| Formula | Symmetry | Case | Theory | Result |
|---|---|---|---|---|
| V13Al3 | No. 38 | - | r2SCAN | ΔEf -0.18 eV/atom |
| V12WSn3 | No. 47 | - | r2SCAN | maximum spin moment within an atomic sphere 0.93 Bohr magnetons |
| Na2CeTbSe4 | No. 10 | - | r2SCAN+rVV10 shifted to the HSE06 gap | RI (long-wavelength limit) 2.18; high-frequency relative permittivity 4.74; refractive index n (λ = 589 nm) 2.26; optical anisotropy Δn in the long-wavelength limit 0.111; optical birefringence at 589 nm 0.132; photon energy hν at the 1 per micron onset of direct absorption 2.89 eV |
| CaCoSnO4 | No. 74 | - | r2SCAN+U | energy above the hull (EAH) 57 meV atom⁻¹; density ρ 5.07 g/cm^3; formation energy with SOC -2.141 eV/atom |
| NaMoSbO5 | No. 14 | 121Sb Mössbauer effect | r2SCAN | antimony isomer shift referenced to InSb -3.80 mm/s; signed quadrupole coupling constant (QCC) of Sb 17.45 mm/s; principal EFG component Vzz at the Sb site -39.8 ×10²¹ V/m²; asymmetry parameter of the electric field gradient at Sb 0.58 |
| Li2EuHfF8 | No. 82 | - | r2SCAN | μ_Eu 6.74 Bohr magnetons |
| Ba2BiCmO6 | No. 14 | - | r2SCAN shifted to the HSE06 gap | computed absorption onset energy minus bandgap 0.43 eV; photon energy hν at the 10 per micron onset of direct absorption 2.88 eV; optical absorption coefficient for vertical transitions at a wavelength of 589 nm 0.00 per μm; ideal solar cell efficiency η (thickness L = 0.5 μm, direct absorption) 7.9 % |
| Zr2TiNi2Pd2As4 | No. 6 | - | r2SCAN | mean net atomic charge of Zr from Bader analysis 1.65 e; mean net atomic charge of Ti from Bader analysis 1.45 e; mean net atomic charge of Ni from Bader analysis -0.11 e; mean net atomic charge of Pd from Bader analysis -0.61 e; mean net atomic charge of As from Bader analysis -0.83 e |
| SrZnAs2 | No. 139 | - | r2SCAN | electronic DOS at the Fermi energy 0.18 per eV per atom |
| V3GeN | No. 63 | - | r2SCAN | elastic constant C11 310 GPa; elastic constant C12 156 GPa; elastic constant C13 180 GPa; elastic constant C22 246 GPa; elastic constant C23 156 GPa; elastic constant C33 401 GPa |
| Y3Ni2Ge7 | No. 65 | - | r2SCAN | absorption cross section per particle volume (C_abs/V) for a small sphere immersed in water, 400 to 700 nm 14 μm²/μm³; absorption cross section per particle volume (C_abs/V) for a small sphere immersed in water, 700 to 1350 nm 3.7 μm²/μm³ |
| CuRhAsO6 | Cc | - | r2SCAN+U | ΔEf -0.99 eV/atom |
| Ca2MnCrO6 | No. 2 | - | r2SCAN+U | compression modulus 195 GPa |
| MgFe4(PO4)4 | No. 1 | - | r2SCAN+U | net spin moment 0.00 μB per atom |
| Sr3Rh3As2 | Pnma | - | r2SCAN | ΔEf -0.81 eV/atom |
| RhPdAl4 | C2/m | - | r2SCAN | electronic DOS at the Fermi energy 0.16 per eV per atom |
| K2Li2CeO4 | C2/m | - | r2SCAN with spin–orbit coupling | spin splitting of the valence band 0.00 meV; valence-band spin-splitting coefficient α 0.00 eV Å; CB spin splitting 0.00 meV; conduction-band spin-splitting coefficient α 0.00 eV Å |
| FrRbTl2Cl8 | No. 82 | - | HSE06 | computed Eg^dir 3.84 eV; computed SOC-corrected band gap 3.79 eV; computed smallest direct gap including spin–orbit coupling (SOC) 3.79 eV |
| C2H6CdO6 | P21/c | - | r2SCAN+rVV10 | oxygen 2p occupation number per atom 4.9; centroid of the occupied O 2p PDOS (E_VBM = 0) -3.20 eV |
| Co2GaGe2 | No. 164 | - | r2SCAN | mean Co Bader volume 11.9 Å^3; mean Ga Bader volume 12.8 Å^3; mean Ge Bader volume 15.2 Å^3 |
| Li2NbBr6 | No. 148 | - | r2SCAN+rVV10 | valence-band hole effective mass within the ab plane 3.0 m0; hole effective mass along [001] 6.2 m0 |
| Ca3B2S6 | C2/c | - | r2SCAN | elastic constant C44 17.4 GPa; elastic constant C55 38.0 GPa; elastic constant C66 23.1 GPa; elastic constant C15 3.7 GPa; elastic constant C25 -13.4 GPa; elastic constant C35 -0.2 GPa |
| C13H9N5O5Zn | C2/c | - | HSE06 | computed Eg^dir 4.24 eV; computed SOC-corrected band gap 4.16 eV |
| CoU2S5 | C2/c | - | r2SCAN | mean net atomic charge of Co from Bader analysis 0.76 e; mean net atomic charge of U from Bader analysis 2.14 e; mean net atomic charge of S from Bader analysis -1.01 e |
| V3O5 (trivanadium pentoxide) | No. 2 | - | r2SCAN+U | B/G ratio 2.29; P-wave velocity VP 8.43 km s⁻¹; shear sound velocity 4.43 km s⁻¹; average sound velocity 4.96 km s⁻¹; TD 678 K; minimum lattice contribution to the thermal conductivity 2.0 W m-1 K-1 |
| CoCrPaO6 | No. 2 | - | r2SCAN+U | cobalt 3d occupation number per atom 7.1; centroid of the occupied Co 3d PDOS (E_VBM = 0) -2.82 eV; chromium 3d occupation number per atom 3.9; centroid of the occupied Cr 3d PDOS (E_VBM = 0) -4.22 eV; protactinium 6d occupation number per atom 1.5; centroid of the occupied Pa 6d PDOS (E_VBM = 0) -4.24 eV |
| PaPu2F12 | No. 12 | - | r2SCAN+U | net spin moment 0.60 μB per atom |
| Sc4Ni2RuIn | No. 166 | - | r2SCAN | indium 5s occupation number per atom 1.3; occupied In 5s band center relative to the Fermi level -6.13 eV; indium 5p occupation number per atom 2.8; occupied In 5p band center relative to the Fermi level -2.29 eV |
| LiUNpSe4 | Imma | - | r2SCAN+rVV10 | ΔEf -1.60 eV/atom |
| Rb4Pa3NpS12 | No. 229 | - | r2SCAN+rVV10 | cell volume per atom 28.5 Å³ per atom |
| Ba2LaTi3O9 | No. 65 | - | r2SCAN+U | barium 5p occupation number per atom 5.9; occupied Ba 5p band center relative to the Fermi level -13.26 eV; lanthanum 5d occupation number per atom 1.1; occupied La 5d band center relative to the Fermi level -5.64 eV; lanthanum 4f occupation number per atom 0.2; occupied La 4f band center relative to the Fermi level -4.54 eV |
| La2AlGe2 | No. 15 | - | r2SCAN | ΔEf -0.80 eV/atom |